Computed values

## HgZnSeTe(11-20) surface (P3m1), 6.5 Å film
vdW-DF-cx results
electron affinity: 4.3 eV

## rock-salt lead monotelluride(001) surface, 19.7 Å film
DFT (LDA) results
electron affinity: 4.1 eV
lab value: PbTe (Fm-3m): electron affinity 4.6 eV

## ZrPtS2Se2, two-dimensional structure
DFT-r2SCAN results
lattice parameter a: 3.679 Å
unit-cell edge length b: 6.112 Å
vertical distance between the top and bottom atoms: 3.115 Å

## CdMg5Se6 (P3m1)
SevenNet-0 (machine-learned potential) results
bulk modulus B_0: 46 GPa

## Li2TaNbO6 (R-3)
DFT-PBE results
conduction-band effective mass: 0.62 m_e

## CoAgAl4(11-20) surface (R-3m), 8.3 Å film
DFT-PBE results
computed energy gap: 0.0 eV

## CuPt-ordered Ga2AsSb(11-20) surface (R3m), 6.3 Å film
DFT (LDA) results
work function φ: 5.0 eV

## Hf2SnGeSi2N8 (Pm)
DFT-PBEsol results
V/N: 14 Å³ per atom

## InGa3Te2Se2 (P3m1), neutral Ga interstitial, 32-atom cell, from the pure elements
vdW-DF-C09 results
remark: doubtful: it includes the strain energy of another functional's geometry
E_form: 1.3 eV

## FeCoB (Fmmm), (110) surface, 5.3 Å film
DFT-PBE results
N(E) within ~0.2 eV of E_F: 0.905 states/eV per atom
electron spin polarization in an energy window around E_F: -40.33 %
largest on-site spin moment: 2.607 μ_B

## Ba2MnO3 (C2/c), neutral vacant Ba site (site 1 of 2), 24-atom cell, from the pure elements
DFT-PBE results
remark: not the ground state
E_form: 2.4 eV

## indium monoarsenide (I-4m2), Si-on-As substitution, under -3% of biaxial strain in the (001) plane, 1 in 16
DFT-PBEsol results
lattice parameter a: 4.175 Å
c lattice constant: 6.276 Å
mean dopant-site bond length (CN = 4): 2.541 Å
lattice volume change on a per-atom basis: -0.227 %

## ZrTe2 (P-3m1), sheet, 2 layers
PBE+D3(BJ) results
cleavage energy E_cl: 0.6 J/m2

## copper(II) metavanadate(100) surface (P-1), 6.9 Å film
DFT-PBEsol results
computed energy gap: 0.4 eV

## CoNiSi2As2 (R3m), neutral As vacancy (next to 3 Co, 1 Ni and 6 Si), 24-atom cell
r²SCAN+rVV10 results
N(E) within ~0.4 eV of E_F: 0.449 states/eV per atom

## TaSiC2 (P3m1), N-on-C substitution (next to 3 Si and 1 Ta), under +4.5% of biaxial strain in the (0001) plane (on the ordered crystal's own axes), 25% N
DFT-PBE results
N(E) within ~0.4 eV of E_F: 0.436 states/eV per atom

## TiNiSi2(100) surface (Pmn2_1), 9.5 Å film
r²SCAN+rVV10 results
remark: doubtful: it includes the strain energy of another functional's geometry
surface energy per unit area: 1.7 J/m2

## PdTa2N3Br3 (Cm)
PBE+D3(BJ) results
heat of formation: -0.5 eV per atom

## delafossite YCuO2(11-20) surface (R-3m), 5.3 Å film
revPBE results
electron affinity: 1.6 eV

## InGaSSe (P-6m2), neutral vacant Se site, 32-atom cell, from the pure elements
DFT (LDA) results
remark: doubtful: it includes the strain energy of another functional's geometry
E_form: 1.9 eV

## GeSi3C4 (P3m1), As-on-C substitution (site 4 of 4), 1 in 16
LAK results
remark: doubtful: it includes the strain energy of another functional's geometry
ΔE_sub: 4.3 eV

## TiTaC2 (R-3m), neutral N interstitial defect, 28-atom cell
DFT-PBEsol results
maximum displacement of a host atom from its unrelaxed position: 0.166 Å

## PdSe2 (Pbca), neutral Pd-on-Se antisite, 24-atom cell, Se-rich
DFT-r2SCAN results
remark: doubtful: it includes the strain energy of another functional's geometry
E_form: 1.6 eV

## SrZrTe6 (Amm2)
PBE+D3(BJ) results
N(E) within ~0.2 eV of E_F: 0.385 states/eV per atom

## HfSnO4 (Cmmm)
MACE-MPA-0+D3(BJ) (machine-learned potential) results
V/N: 13 Å³ per atom

## Ca3Ag3AsP2 (P3), neutral vacant P site (next to 6 Ag and 3 Ca), 27-atom cell, from the pure elements
DFT-PBE results
E_form: 2.0 eV

## Li4SSe (R-3m), (11-20) surface, 6.2 Å film
PET-OMat-S (machine-learned potential) results
surface energy per unit area: 0.5 J/m2

## zinc-blende aluminum monophosphide(110) surface, 9.7 Å film
PBE+D3(BJ) results
electron affinity: 4.7 eV

## CuAuSn, (001) thin film, about 13 Å thick
DFT-PBE results
work function φ: 4.6 eV

## AlNbO4 (Pbcn), (010) surface, 5.6 Å film
DFT-r2SCAN results
ionization energy: 7.8 eV

## Ni2Cu5(100) surface (C2/m), 11.9 Å film
DFT-PBE results
average nearest-neighbour interatomic distance: 2.483 Å
height difference between the highest and lowest nuclei in the film: 11.18 Å
shortest interatomic distance: 2.423 Å

## PtSi2C2Sn(010) surface (Imm2), 9.7 Å film
DFT-PBE results
work function φ: 4.8 eV